Relaxed structures from a DFT study of interstitial H near the interface of SiO2 on relaxed Si0.25Ge0.75(001)

They can include metastable forms and reference structures, such as a clean host or a free molecule. Learned potentials proposed many of the starting structures, and made any amorphous part.

A periodic cell (Ge70H5O72Si66, charge -1), relaxed in r2SCAN:
213
Lattice="11.2212 0 0 0 11.2212 0 0.0683 0.5976 30.4881" pbc="T T T"
O 10.43 5.702 0.048
O 11.105 0.335 0.36
Ge 6.587 1.202 0.437
O 3.508 11.119 0.429
Ge 1.632 7.449 0.483
O 5.333 9.322 0.474
Si 4.782 4.849 0.719
Si 6.668 6.404 0.716
Si 0.954 1.487 0.824
Si 9.615 4.552 0.867
Si 10.052 10.396 0.851
Si 5.876 8.386 1.717
Si 2.738 0.363 1.839
Ge 8.249 0.245 1.942
Ge 5.645 2.956 1.925
Ge 2.892 5.841 1.864
Ge 11.053 3.124 2.029
Ge 0.075 8.665 1.983
Ge 8.281 5.757 2.332
Ge 4.166 1.604 3.327
Ge 9.42 1.882 3.27
Ge 1.458 4.414 3.331
Ge 4.313 7.261 3.296
Ge 1.671 9.932 3.313
Ge 7.054 9.85 3.31
Ge 9.85 7.267 3.426
Ge 6.977 4.21 3.591
H 10.463 0.788 3.988
Ge 5.585 11.305 4.69
Si 2.826 3.004 4.758
Ge 5.54 5.749 4.77
Ge 0.035 5.785 4.78
Si 2.948 8.593 4.759
Si 8.487 8.628 4.818
Ge 0.328 11.088 4.938
Si 8.383 2.993 4.988
Ge 1.485 7.215 6.132
Ge 7.066 7.164 6.126
Ge 7.011 1.474 6.187
Ge 1.506 1.576 6.18
Si 4.181 4.349 6.18
Si 9.868 4.374 6.2
Si 9.902 9.914 6.212
Si 4.236 9.969 6.164
Ge 5.649 8.583 7.533
Ge 2.886 0.15 7.578
Ge 5.599 2.948 7.553
Ge 0.035 2.961 7.555
Ge 2.827 5.748 7.564
Ge 8.469 5.763 7.572
Ge 0.043 8.553 7.596
Ge 8.494 11.327 7.562
Ge 4.245 1.561 9.045
Ge 9.853 1.56 8.99
Ge 1.452 4.328 9
Ge 7.067 4.321 8.977
Ge 4.234 7.181 8.97
Ge 9.852 7.156 9.038
Ge 7.083 9.932 8.989
Ge 1.473 9.957 9.004
Si 2.864 2.981 10.4
Si 8.484 2.957 10.379
Ge 5.623 5.735 10.369
Ge 11.226 5.685 10.415
Si 2.872 8.569 10.394
Si 8.45 8.567 10.393
Ge 0.039 11.356 10.415
Ge 5.685 11.354 10.412
Si 9.821 9.943 11.742
Ge 1.478 1.595 11.796
Ge 7.113 1.579 11.798
Si 9.836 4.293 11.795
Si 4.224 4.355 11.767
Ge 1.463 7.128 11.751
Ge 7.04 7.165 11.764
Si 4.264 9.944 11.754
Ge 8.435 5.707 13.139
Ge 11.197 8.523 13.082
Ge 2.922 11.366 13.143
Ge 0.034 2.977 13.233
Ge 5.67 3.036 13.155
Ge 2.839 5.7 13.21
Ge 5.601 8.551 13.193
Ge 8.509 11.348 13.197
Ge 1.406 9.939 14.415
Ge 4.35 1.591 14.574
Ge 9.847 7.072 14.552
Ge 4.15 7.173 14.641
Ge 7.099 9.902 14.581
Ge 9.861 1.577 14.657
Ge 1.461 4.323 14.732
Ge 7.009 4.446 14.679
Si 8.521 8.508 15.935
Si 2.676 8.581 15.921
Si 2.897 2.855 16.049
Si 8.439 3.007 15.987
Ge 0.102 11.322 15.962
Ge 5.768 11.352 15.996
Ge 11.254 5.803 16.137
Ge 5.575 5.906 16.144
Ge 3.783 10.355 17.035
Si 2.057 0.843 17.133
Si 10.323 9.488 17.113
Si 7.222 1.54 17.335
Si 0.848 7.819 17.258
Si 4.274 4.288 17.385
Si 7.068 7.376 17.433
Ge 9.909 4.2 17.492
H 10.924 3.16 17.991
O 8.431 0.89 18.28
O 7.737 6.267 18.413
Si 5.565 2.667 18.542
O 3.304 5.072 18.51
O 6.502 8.542 18.469
H 3.983 10.001 18.506
O 9.902 9.919 18.656
O 1.879 0.796 18.799
O 1.047 7.702 18.913
O 4.385 1.612 18.999
Si 8.896 5.501 19.234
Si 9.022 11.073 19.369
Si 2.943 1.588 19.728
O 0.902 5.225 19.688
Si 2.392 4.624 19.772
O 9.956 6.619 19.774
O 2.282 3.041 19.866
O 6.255 3.183 19.92
Si 0.335 6.716 19.98
Si 6.67 9.156 19.959
O 7.723 10.375 20.051
O 9.989 0.614 20.45
O 8.179 4.839 20.543
O 5.229 9.691 20.509
Si 6.726 4.276 20.99
O 5.597 5.436 21.038
O 7.164 8.004 21.01
O 3.201 1 21.197
O 3.001 5.12 21.175
O 3.977 7.513 21.284
O 0.661 7.193 21.487
Si 4.239 5.977 21.712
Si 4.436 8.992 21.747
Si 10.569 11.476 21.928
O 3.148 9.833 22.219
O 10.034 9.974 22.173
O 0.958 11.44 22.181
O 6.843 3.513 22.397
Si 2.567 11.346 22.383
Si 6.951 7.98 22.618
O 5.555 8.777 22.931
O 9.93 1.276 22.999
Si 0.519 6.95 23.074
O 6.904 6.465 23.166
O 4.24 5.823 23.324
O 11.028 5.539 23.398
O 8.167 8.652 23.395
Si 9.668 9.173 23.515
O 10.795 8.062 23.75
O 3.091 0.66 23.819
O 1.959 7.024 23.784
Si 6.577 3.06 23.916
O 5.19 2.255 24.067
O 7.721 1.995 24.328
Si 9.334 1.99 24.317
O 9.811 3.51 24.296
Si 3.219 6.313 24.486
Si 10.14 5.028 24.649
Si 7.189 5.933 24.676
O 6.608 4.42 24.817
O 9.633 10.127 24.783
Si 4.077 1.404 24.874
O 8.791 5.893 24.859
O 2.777 5.028 25.343
O 3.938 7.396 25.437
O 9.844 1.287 25.683
O 3.18 2.461 25.691
O 6.527 6.998 25.714
O 4.761 11.603 25.944
O 10.983 5.113 26.015
Si 10.219 10.968 25.994
O 0.608 10.796 26.091
Si 3.209 3.899 26.408
Si 5.191 7.605 26.441
O 5.228 9.176 26.846
O 4.653 4.222 27.05
Si 4.498 10.59 27.201
O 2.89 10.423 27.32
O 9.57 10.407 27.364
Si 1.425 11.053 27.475
O 2.19 3.874 27.635
Si 10.729 5.073 27.607
O 1.359 1.411 27.758
O 4.995 6.735 27.79
O 9.221 5.581 27.922
O 10.95 3.557 28.178
Si 5.231 5.181 28.214
O 6.796 4.784 28.307
O 0.574 6.093 28.287
Si 1.194 2.875 28.399
O 4.994 11.161 28.645
O 10.367 8.203 28.734
Si 10.301 9.807 28.681
O 0.635 10.298 28.667
Si 8.064 5.452 29.049
Si 0.149 7.134 29.466
O 4.515 4.973 29.644
H 7.321 2.345 29.667
O 7.525 6.852 29.713
O 1.593 2.799 29.951
O 9.499 10.366 29.956
O 8.655 4.492 30.23
Si 5.04 11.351 30.285
H 2.702 9.064 30.424

A periodic cell (Ge70H5O72Si66, charge -1), relaxed in r2SCAN:
213
Lattice="11.2212 0 0 0 11.2212 0 0.0683 0.5976 30.4881" pbc="T T T"
O 3.709 0.138 0.02
O 10.623 5.543 0.14
O 11.166 0.338 0.36
O 5.375 9.379 0.415
Ge 6.788 1.198 0.468
Ge 1.714 7.443 0.509
Si 4.819 4.823 0.728
Si 6.688 6.417 0.73
Si 10.127 10.39 0.842
Si 1.099 1.409 0.856
Si 9.678 4.47 0.926
Si 2.966 0.129 1.562
Si 5.861 8.437 1.677
Ge 5.675 2.908 1.908
Ge 2.922 5.817 1.891
Ge 0.156 8.693 1.994
Ge 8.38 0.198 2.051
Ge 11.11 2.975 2.127
Ge 8.319 5.758 2.331
Ge 4.108 1.537 3.228
Ge 1.455 4.411 3.347
Ge 4.282 7.326 3.268
Ge 7.027 9.848 3.313
H 2.079 0.533 3.406
Ge 9.859 7.311 3.424
Ge 1.577 10.148 3.383
Ge 9.714 1.599 3.566
Ge 6.976 4.208 3.582
Ge 5.553 0.117 4.662
Si 2.835 2.982 4.728
Ge 0.016 5.804 4.774
Ge 5.522 5.766 4.776
Si 8.431 8.617 4.83
Si 2.898 8.68 4.752
Ge 11.115 11.274 4.854
Si 8.404 2.966 4.987
Ge 1.391 1.575 6.098
Ge 7.024 7.164 6.138
Ge 1.438 7.267 6.119
Ge 6.952 1.513 6.185
Si 4.125 4.377 6.164
Si 9.841 4.396 6.2
Si 4.229 9.999 6.164
Si 9.716 9.978 6.269
Ge 2.813 0.171 7.536
Ge 5.546 2.985 7.548
Ge 5.609 8.6 7.547
Ge 11.235 2.983 7.552
Ge 2.778 5.798 7.556
Ge 8.432 5.773 7.576
Ge 11.193 8.605 7.578
Ge 8.359 11.369 7.638
Ge 4.165 1.593 9.007
Ge 9.809 1.591 8.988
Ge 7.018 4.342 8.981
Ge 1.4 4.373 8.998
Ge 4.185 7.207 8.976
Ge 9.792 7.199 9.02
Ge 1.422 9.983 8.996
Ge 6.984 9.963 9.044
Si 2.809 3.01 10.395
Si 8.438 2.98 10.383
Ge 11.176 5.74 10.41
Ge 5.577 5.762 10.372
Si 2.82 8.595 10.395
Si 8.397 8.598 10.405
Ge 5.572 11.389 10.429
Ge 11.212 11.385 10.409
Si 9.778 9.97 11.741
Ge 1.429 1.62 11.793
Ge 7.049 1.605 11.787
Si 9.785 4.332 11.787
Si 4.182 4.375 11.765
Ge 1.416 7.16 11.757
Ge 6.993 7.186 11.772
Si 4.187 9.969 11.777
Ge 8.388 5.731 13.148
Ge 11.149 8.55 13.088
Ge 11.212 3.011 13.219
Ge 5.626 3.061 13.16
Ge 2.798 5.723 13.202
Ge 5.553 8.577 13.194
Ge 2.861 11.395 13.162
Ge 8.452 11.371 13.182
Ge 1.354 9.961 14.427
Ge 4.312 1.612 14.579
Ge 9.814 1.6 14.633
Ge 9.803 7.095 14.553
Ge 4.111 7.189 14.639
Ge 7.057 9.924 14.579
Ge 1.424 4.346 14.723
Ge 6.968 4.465 14.685
Si 8.482 8.534 15.937
Si 2.636 8.598 15.92
Si 2.859 2.878 16.048
Si 8.403 3.021 15.98
Ge 0.049 11.349 15.964
Ge 5.733 11.371 16
Ge 11.219 5.824 16.127
Ge 5.542 5.927 16.148
Ge 3.745 10.372 17.032
Si 2.014 0.863 17.121
Si 10.287 9.509 17.119
Si 7.206 1.549 17.338
Si 0.815 7.833 17.26
Si 4.255 4.295 17.383
Si 7.04 7.395 17.437
Ge 9.886 4.208 17.471
H 10.906 3.165 17.955
O 8.417 0.904 18.284
O 7.73 6.283 18.397
Si 5.541 2.661 18.538
O 3.3 5.074 18.518
O 6.477 8.549 18.484
H 3.942 10.017 18.504
O 9.868 9.926 18.665
O 1.838 0.81 18.785
O 1.021 7.696 18.91
O 4.355 1.598 18.96
Si 8.878 5.498 19.215
Si 8.996 11.085 19.381
Si 2.925 1.574 19.713
O 0.891 5.202 19.656
Si 2.385 4.616 19.773
O 9.944 6.6 19.775
O 2.288 3.034 19.877
O 6.206 3.156 19.934
Si 0.325 6.689 19.97
Si 6.649 9.165 19.974
O 7.687 10.398 20.053
O 9.961 0.612 20.47
O 8.157 4.813 20.503
O 5.207 9.688 20.528
Si 6.716 4.252 20.985
O 5.591 5.415 21.041
O 7.167 8.024 21.023
O 3.194 0.955 21.164
O 2.984 5.123 21.174
O 3.978 7.501 21.3
O 0.677 7.126 21.479
Si 4.235 5.961 21.716
Si 4.426 8.98 21.77
Si 10.556 11.451 21.94
O 3.134 9.816 22.242
O 10.052 9.934 22.159
O 0.947 11.435 22.169
O 6.887 3.493 22.387
Si 2.555 11.334 22.372
Si 6.957 7.989 22.633
O 5.55 8.766 22.948
O 9.914 1.228 23.031
O 6.933 6.463 23.15
Si 0.522 6.863 23.062
O 4.248 5.787 23.323
O 11.047 5.444 23.391
O 8.159 8.684 23.419
Si 9.693 9.127 23.503
O 10.761 7.958 23.703
O 3.075 0.686 23.791
O 1.952 6.954 23.792
Si 6.59 3.04 23.903
O 5.187 2.256 24.019
Si 9.338 1.933 24.366
O 7.723 1.978 24.351
O 9.854 3.441 24.385
Si 3.22 6.249 24.492
Si 10.163 4.977 24.667
Si 7.206 5.906 24.655
Si 4.099 1.384 24.84
O 6.605 4.403 24.796
O 8.806 5.839 24.837
O 9.777 10.061 24.778
O 2.799 4.949 25.335
O 3.937 7.328 25.445
O 9.836 1.198 25.718
O 3.239 2.4 25.744
O 6.545 6.966 25.691
O 4.822 11.542 25.831
O 11.002 5.142 26.028
Si 10.307 10.901 26.014
O 0.703 10.811 26.133
Si 3.244 3.854 26.433
Si 5.208 7.566 26.42
O 5.245 9.139 26.777
O 4.685 4.21 27.066
Si 4.609 10.591 27.142
O 9.663 10.273 27.356
O 3.006 10.521 27.407
Si 1.498 11.055 27.538
Si 10.761 5.095 27.624
O 2.219 3.843 27.652
O 5.042 6.723 27.788
O 1.333 1.396 27.863
O 9.253 5.603 27.954
O 10.974 3.579 28.191
Si 5.265 5.173 28.227
O 6.828 4.772 28.348
O 0.611 6.115 28.295
Si 1.207 2.885 28.454
O 5.315 11.153 28.493
Si 10.366 9.752 28.72
O 0.714 10.207 28.675
O 10.377 8.157 28.916
Si 8.097 5.454 29.08
Si 0.22 7.083 29.548
O 4.528 4.989 29.65
O 7.551 6.855 29.734
H 7.607 2.38 29.768
O 9.546 10.418 29.934
O 1.593 2.871 30.006
Si 5.254 11.403 30.124
O 8.701 4.503 30.259
H 2.805 9.013 30.413

A periodic cell (Ge70H5O72Si66, net moment 1 μB), relaxed in r2SCAN:
213
Lattice="11.2212 0 0 0 11.2212 0 0.0683 0.5976 30.4881" pbc="T T T"
O 10.594 5.581 0.082
O 11.161 0.331 0.368
Ge 1.714 7.418 0.444
O 3.596 11.168 0.395
Ge 6.696 1.191 0.474
O 5.382 9.33 0.46
Si 4.822 4.833 0.706
Si 6.701 6.405 0.712
Si 0.992 1.502 0.817
Si 10.111 10.383 0.846
Si 9.655 4.521 0.876
Si 5.908 8.398 1.707
Si 2.807 0.398 1.792
Ge 5.701 2.951 1.91
Ge 2.936 5.827 1.853
Ge 0.166 8.645 1.937
Ge 8.357 0.229 2.017
Ge 11.075 3.071 2.099
Ge 8.334 5.781 2.317
Ge 4.205 1.622 3.312
Ge 1.481 4.432 3.32
Ge 4.329 7.271 3.271
Ge 7.077 9.848 3.317
Ge 1.69 10.004 3.272
Ge 9.899 7.299 3.412
Ge 9.68 1.692 3.5
H 10.252 10.312 3.519
Ge 7.029 4.218 3.575
Ge 11.113 11.213 4.591
Ge 5.604 0.097 4.68
Si 2.834 3.004 4.731
Si 2.965 8.616 4.743
Ge 5.57 5.746 4.779
Ge 0.046 5.798 4.771
Si 8.488 8.617 4.828
Si 8.428 2.988 5.005
Ge 1.423 1.574 6.082
Ge 1.486 7.238 6.115
Ge 7.065 7.167 6.129
Ge 7.006 1.497 6.187
Si 4.174 4.359 6.161
Si 9.872 4.405 6.206
Si 4.256 9.979 6.153
Si 9.83 9.964 6.228
Ge 2.838 0.148 7.518
Ge 0.033 2.973 7.543
Ge 5.59 2.962 7.545
Ge 5.647 8.594 7.538
Ge 2.826 5.777 7.552
Ge 8.461 5.777 7.577
Ge 0.039 8.592 7.575
Ge 8.456 11.356 7.604
Ge 4.194 1.581 8.993
Ge 9.848 1.585 8.994
Ge 7.053 4.336 8.977
Ge 1.442 4.357 8.988
Ge 4.229 7.198 8.969
Ge 9.833 7.198 9.011
Ge 1.462 9.976 9.002
Ge 7.048 9.954 9.009
Si 2.843 2.996 10.389
Si 8.471 2.975 10.379
Ge 11.215 5.732 10.397
Ge 5.614 5.754 10.371
Si 2.863 8.585 10.388
Si 8.439 8.594 10.397
Ge 0.029 11.379 10.411
Ge 5.625 11.378 10.399
Ge 1.452 7.154 11.749
Si 9.811 9.966 11.74
Ge 1.465 1.614 11.794
Ge 7.08 1.601 11.78
Si 9.819 4.329 11.778
Si 4.214 4.368 11.759
Ge 7.031 7.183 11.765
Si 4.236 9.963 11.758
Ge 8.423 5.727 13.141
Ge 11.183 8.543 13.082
Ge 11.242 3.009 13.214
Ge 5.657 3.056 13.155
Ge 2.827 5.716 13.197
Ge 5.59 8.574 13.186
Ge 2.905 11.389 13.15
Ge 8.483 11.37 13.178
Ge 1.391 9.959 14.414
Ge 9.835 7.091 14.548
Ge 4.341 1.61 14.575
Ge 9.841 1.604 14.631
Ge 4.14 7.187 14.629
Ge 7.087 9.923 14.575
Ge 1.449 4.344 14.723
Ge 6.998 4.464 14.678
Si 8.51 8.53 15.927
Si 2.666 8.597 15.911
Ge 0.083 11.348 15.949
Si 2.886 2.876 16.042
Si 8.429 3.025 15.981
Ge 5.76 11.37 15.994
Ge 11.244 5.821 16.13
Ge 5.565 5.923 16.138
Ge 3.773 10.372 17.025
Si 2.042 0.862 17.12
Si 10.312 9.512 17.106
Si 7.22 1.555 17.335
Si 0.839 7.838 17.252
Si 4.269 4.302 17.381
Si 7.061 7.393 17.425
Ge 9.905 4.213 17.484
H 10.925 3.168 17.963
O 8.431 0.907 18.274
O 7.74 6.279 18.388
Si 5.555 2.672 18.541
O 3.304 5.088 18.502
O 6.493 8.554 18.458
H 3.974 10.017 18.495
O 9.892 9.936 18.646
O 1.865 0.808 18.781
O 1.035 7.715 18.901
O 4.371 1.614 18.974
Si 8.889 5.512 19.225
Si 9.014 11.087 19.37
Si 2.933 1.593 19.716
O 0.898 5.231 19.657
O 2.28 3.049 19.845
Si 2.387 4.632 19.761
O 9.951 6.625 19.764
O 6.237 3.179 19.922
Si 0.332 6.718 19.968
Si 6.658 9.168 19.952
O 7.707 10.391 20.036
O 9.977 0.618 20.456
O 8.166 4.84 20.52
O 5.214 9.699 20.495
Si 6.719 4.276 20.987
O 5.59 5.435 21.03
O 7.158 8.018 20.999
O 3.191 1.001 21.181
O 2.992 5.125 21.166
O 3.97 7.516 21.264
O 0.672 7.176 21.474
Si 4.232 5.983 21.701
Si 4.423 8.996 21.733
Si 10.561 11.468 21.933
O 3.131 9.834 22.201
O 10.051 9.955 22.16
O 0.95 11.456 22.179
O 6.856 3.515 22.392
Si 2.559 11.349 22.373
Si 6.943 7.995 22.609
O 5.54 8.781 22.917
O 9.904 1.244 23.015
O 6.908 6.476 23.148
Si 0.514 6.916 23.058
O 4.239 5.835 23.312
O 11.029 5.496 23.365
O 8.15 8.684 23.387
Si 9.671 9.153 23.499
O 10.762 8.008 23.721
O 3.094 0.657 23.806
O 1.943 7.001 23.79
Si 6.573 3.062 23.91
O 5.184 2.258 24.05
O 7.712 2.003 24.344
Si 9.325 1.964 24.339
O 9.836 3.473 24.327
Si 3.219 6.307 24.482
Si 10.142 5.005 24.626
Si 7.187 5.933 24.655
O 6.587 4.428 24.803
O 8.789 5.865 24.832
O 9.687 10.089 24.78
Si 4.084 1.395 24.861
O 2.804 5.012 25.337
O 3.937 7.392 25.435
O 9.82 1.242 25.703
O 3.19 2.439 25.701
O 6.534 7.001 25.698
O 4.779 11.591 25.923
O 10.989 5.135 25.989
Si 10.24 10.933 26
O 0.633 10.807 26.113
Si 3.227 3.884 26.402
Si 5.197 7.602 26.428
O 5.233 9.169 26.849
O 4.67 4.199 27.055
Si 4.53 10.598 27.195
O 9.599 10.328 27.36
O 2.923 10.457 27.364
Si 1.442 11.052 27.502
O 2.203 3.868 27.627
Si 10.745 5.092 27.577
O 1.344 1.402 27.819
O 5.015 6.724 27.777
O 9.242 5.603 27.926
O 10.955 3.578 28.157
Si 5.251 5.173 28.201
O 0.596 6.115 28.243
O 6.816 4.779 28.318
Si 1.193 2.892 28.397
O 5.074 11.177 28.627
Si 10.319 9.777 28.701
O 0.659 10.251 28.673
O 10.362 8.176 28.858
Si 8.086 5.455 29.044
Si 0.204 7.098 29.477
O 4.537 4.974 29.639
H 7.447 2.347 29.72
O 7.553 6.856 29.715
O 9.518 10.404 29.95
O 1.577 2.868 29.959
O 8.683 4.503 30.235
Si 5.125 11.365 30.261
H 2.797 9.022 30.392

A periodic cell (Ge70H5O72Si66, charge +1), relaxed in r2SCAN:
213
Lattice="11.2212 0 0 0 11.2212 0 0.0683 0.5976 30.4881" pbc="T T T"
O 10.586 5.56 0.1
O 11.131 0.31 0.35
Ge 1.675 7.409 0.441
O 5.363 9.302 0.45
O 3.566 11.121 0.428
Ge 6.649 1.176 0.454
Si 4.795 4.815 0.693
Si 6.681 6.376 0.702
Si 0.963 1.485 0.788
Si 10.073 10.361 0.793
Si 9.638 4.492 0.873
Si 5.876 8.365 1.694
Si 2.759 0.389 1.795
Ge 2.908 5.815 1.848
Ge 5.677 2.936 1.908
Ge 0.089 8.615 1.915
Ge 8.302 0.168 1.968
Ge 11.056 3.033 2.094
Ge 8.308 5.743 2.305
Ge 4.19 1.595 3.311
Ge 1.452 4.418 3.316
Ge 4.298 7.26 3.27
Ge 7.035 9.813 3.303
Ge 1.612 9.978 3.256
Ge 9.637 1.603 3.438
Ge 9.86 7.259 3.403
Ge 7.021 4.186 3.579
Ge 11.032 11.115 4.507
Si 2.897 3.068 4.713
Si 2.918 8.61 4.747
Ge 5.595 11.305 4.681
Ge 0.034 5.788 4.771
Ge 5.586 5.754 4.776
Si 8.45 8.58 4.802
Si 8.438 2.929 4.991
H 0.603 0.977 5.463
Ge 1.476 7.218 6.124
Si 4.244 9.969 6.146
Ge 6.993 1.486 6.19
Si 4.212 4.393 6.185
Si 9.87 4.382 6.191
Ge 7.058 7.157 6.15
Si 9.797 9.918 6.196
Ge 1.686 1.835 6.366
Ge 5.641 8.597 7.545
Ge 5.606 2.966 7.563
Ge 0.021 3.053 7.647
Ge 2.834 5.786 7.572
Ge 8.469 5.761 7.58
Ge 0.039 8.586 7.565
Ge 2.908 11.348 7.609
Ge 8.46 11.354 7.586
Ge 9.851 1.566 9.01
Ge 7.063 4.337 8.996
Ge 4.235 7.204 8.988
Ge 9.837 7.196 9.015
Ge 1.444 9.973 9.02
Ge 7.06 9.954 9.011
Ge 4.243 1.594 9.052
Ge 1.464 4.408 9.058
Si 2.856 3.003 10.424
Si 8.48 2.972 10.393
Ge 5.62 5.757 10.387
Ge 11.22 5.767 10.441
Si 2.865 8.589 10.402
Si 8.441 8.589 10.402
Ge 0.032 11.379 10.439
Ge 5.664 11.38 10.435
Ge 1.472 1.618 11.816
Ge 7.103 1.607 11.813
Si 9.827 4.331 11.793
Si 4.226 4.375 11.785
Ge 1.463 7.174 11.786
Ge 7.038 7.184 11.779
Si 4.244 9.967 11.769
Si 9.811 9.961 11.756
Ge 11.187 8.553 13.11
Ge 11.248 3.013 13.233
Ge 5.668 3.06 13.176
Ge 2.834 5.72 13.219
Ge 8.427 5.725 13.155
Ge 5.593 8.574 13.197
Ge 2.915 11.391 13.165
Ge 8.496 11.368 13.203
Ge 1.396 9.969 14.433
Ge 4.349 1.611 14.589
Ge 9.841 7.087 14.563
Ge 4.148 7.191 14.647
Ge 7.09 9.922 14.587
Ge 9.85 1.606 14.652
Ge 1.455 4.346 14.742
Ge 7.006 4.468 14.698
Si 8.513 8.526 15.935
Si 2.671 8.601 15.923
Si 8.436 3.028 15.998
Ge 0.088 11.352 15.969
Ge 5.763 11.368 16.004
Si 2.893 2.875 16.056
Ge 11.245 5.818 16.148
Ge 5.569 5.923 16.153
Ge 3.779 10.372 17.039
Si 2.049 0.862 17.134
Si 10.313 9.511 17.114
Si 7.22 1.553 17.341
Si 0.843 7.839 17.26
Si 4.273 4.302 17.397
Si 7.064 7.392 17.436
Ge 9.91 4.21 17.507
H 10.932 3.163 17.974
O 8.432 0.895 18.267
O 7.744 6.275 18.392
O 3.302 5.089 18.507
O 6.493 8.556 18.457
H 3.985 10.015 18.506
Si 5.56 2.67 18.554
O 9.889 9.929 18.651
O 1.871 0.801 18.791
O 1.039 7.719 18.906
O 4.373 1.616 18.987
Si 8.89 5.517 19.242
Si 9.011 11.082 19.374
Si 2.933 1.594 19.728
O 0.895 5.235 19.655
O 2.273 3.048 19.838
Si 2.382 4.632 19.766
O 9.953 6.633 19.768
O 6.261 3.175 19.922
Si 0.334 6.723 19.974
Si 6.654 9.166 19.955
O 7.703 10.389 20.037
O 9.975 0.621 20.45
O 8.167 4.85 20.538
O 5.208 9.695 20.493
Si 6.721 4.274 20.997
O 5.582 5.423 21.029
O 7.15 8.009 20.995
O 3.187 1.005 21.193
O 2.985 5.117 21.172
O 3.967 7.508 21.258
O 0.678 7.179 21.478
Si 4.227 5.976 21.702
Si 4.416 8.988 21.73
Si 10.556 11.463 21.927
O 10.042 9.947 22.137
O 3.122 9.825 22.192
O 0.944 11.447 22.178
O 6.851 3.508 22.399
Si 2.551 11.338 22.373
Si 6.934 7.984 22.605
O 5.533 8.772 22.915
O 9.896 1.236 23.011
O 6.897 6.466 23.148
Si 0.512 6.918 23.061
O 4.235 5.833 23.313
O 11.025 5.498 23.363
O 8.146 8.668 23.378
Si 9.663 9.148 23.478
O 10.761 8.013 23.72
O 3.088 0.636 23.81
O 1.939 7.002 23.798
Si 6.567 3.053 23.916
O 5.179 2.246 24.057
Si 9.321 1.959 24.333
O 9.834 3.467 24.316
O 7.708 1.997 24.35
Si 3.213 6.3 24.482
Si 10.136 4.999 24.616
Si 7.18 5.923 24.654
O 9.67 10.102 24.746
O 6.578 4.42 24.809
O 8.782 5.856 24.83
Si 4.076 1.379 24.858
O 2.792 4.998 25.328
O 3.93 7.375 25.448
O 9.821 1.241 25.7
O 3.176 2.42 25.698
O 6.531 6.988 25.703
O 4.766 11.576 25.928
O 10.981 5.125 25.985
Si 10.229 10.925 25.974
O 0.621 10.788 26.096
Si 3.213 3.867 26.389
Si 5.195 7.587 26.432
O 5.228 9.153 26.862
O 4.653 4.183 27.051
Si 4.511 10.577 27.188
O 9.582 10.295 27.323
O 2.905 10.424 27.358
Si 1.426 11.023 27.484
O 2.185 3.849 27.613
Si 10.731 5.066 27.567
O 1.333 1.371 27.82
O 5.016 6.707 27.786
O 9.23 5.579 27.927
O 10.938 3.55 28.145
Si 5.236 5.153 28.194
O 6.798 4.744 28.329
O 0.579 6.086 28.253
Si 1.178 2.867 28.375
O 5.033 11.164 28.632
Si 10.296 9.745 28.661
O 0.636 10.216 28.653
O 10.33 8.148 28.856
Si 8.072 5.423 29.038
Si 0.172 7.072 29.471
O 4.515 4.951 29.634
H 7.419 2.328 29.711
O 7.541 6.825 29.717
O 1.56 2.849 29.943
O 9.486 10.384 29.904
O 8.674 4.473 30.232
Si 5.086 11.336 30.258
H 2.745 9.048 30.434
